Simulation summary

crystal	space group	case	functional	remark	max. atomic spin moment ms [μ_B]
rhombohedral FeAlBi2O6	R3	uniaxial [0001] strain of +3%, laterally clamped	HSEsol	not the ground state	4.182
orthorhombic GeTi2VO8	Cmm2	-	DFT-PBE	-	0.884
orthorhombic FeLi2O3	Cmc21	+2% equibiaxial strain in (100)	LDA+U	-	3.348
orthorhombic VNb3O8	Cmmm	uniaxial strain ε = -3% along [010]	DFT (r2SCAN)	not the ground state; doubtful: the result may have an error that comes from the set-up or the analysis	1.714
orthorhombic Cr4SrBaO8	Immm	-	PBE+U	-	2.860
tetragonal MnHfSr2O6	P4/mmm	initialized in the P4/mmm phase	DFT-PBEsol	not the ground state	2.654